DFT results

## tin-alloyed rutile TiO2 containing 5 Sn in place of Ti per 8 formula units, one fully relaxed SQS cell, Imm2, axes of the ideal rutile cell, a ≤ b
r2SCAN+rVV10 results
remark: not checked against measurements; the cell is polar, so this may be a frozen ferroelectric's response; undoped rutile TiO2 comes out much too soft; includes local shifts around the defects
polarization P from ionic displacements and formal charges: 5.9 μC/cm2

## rutile TiO2 with 1 Mg for Ti and 2 interstitial H in 16 formula units, lowest arrangement found, stress-free, space group P-1, the ideal rutile cell's axes a ≤ b
DFT (LDA) results
remark: not checked against measurements; the rutile cell can't hold a distortion that may lower it; functionals disagree on whether it's polar; undoped rutile TiO2 comes out much too soft; includes local shifts around the defects
polarization P from ionic displacements and formal charges: 0.0 μC/cm2

## rutile TiO2 with 1 Mg for Ti and 1 O vacancy in 8 formula units, lowest arrangement found, (101) film clamped to the lattice of RuO2, space group P1, the ideal rutile cell's axes
DFT-PBEsol results
remark: not checked against measurements; for one orientation of the dopants; the cell is polar, so this may be a frozen ferroelectric's response; undoped rutile TiO2 comes out much too soft; includes local shifts around the defects
polarization P from ionic displacements and formal charges: 15.4 μC/cm2

## RbTaO3 crystallized in a perovskite lattice, stress-free, space group Amm2, pseudocubic axes a ≤ b ≤ c
DFT-PBEsol results
remark: not checked against measurements; functionals disagree on whether it's polar; the cell is polar, so this may be a frozen ferroelectric's response; its symmetry isn't settled; one mode may be slightly unstable; the soft mode is very sensitive to the pseudopotentials
polarization P from ionic displacements and formal charges: 12.2 μC/cm2

## Dy-doped, O-deficient anatase TiO2 (2 Dy_Ti + 1 V_O in 12 f.u.), stress-free P1 structure, lowest-energy arrangement identified, parent anatase axes, a ≤ b
DFT-PBEsol results
remark: not checked against measurements; the anatase cell is partly reconstructed; the cell is polar, so this may be a frozen ferroelectric's response; includes local shifts around the defects
polarization P from ionic displacements and formal charges: 23.0 μC/cm2

## superlattice of alternating (001) layers of perovskite SrTiO3 and BaZrO3, 3 and 1 cation planes in turn, stress-free, space group Pc, pseudocubic axes a ≤ b
DFT-PBEsol results
remark: not checked against measurements; the cell is polar, so this may be a frozen ferroelectric's response; omits the quantum motion that keeps real SrTiO3 non-polar
polarization P from ionic displacements and formal charges: 20.3 μC/cm2

## Ga-doped CaTiO3 perovskite with 1 Ga on Ti sites and 1 interstitial hydrogen per 8 f.u., most favorable arrangement found, cell and ions relaxed, space group P1, referred to pseudo-cubic axes a ≤ b ≤ c
DFT (LDA) results
remark: not checked against measurements; the cell is polar, so this may be a frozen ferroelectric's response; includes local shifts around the defects
polarization P from ionic displacements and formal charges: 4.2 μC/cm2

## TiO2 in the rutile structure with Al on 2 of the Ti sites and 1 O site left vacant in 8 formula units, most energetically favorable configuration examined, (110) film with +2% biaxial misfit strain, symmetry Cm, ideal rutile parent-cell axes a ≤ b
DFT (LDA) results
remark: not checked against measurements; the cell is polar, so this may be a frozen ferroelectric's response; undoped rutile TiO2 comes out much too soft; includes local shifts around the defects
polarization P from ionic displacements and formal charges: 13.8 μC/cm2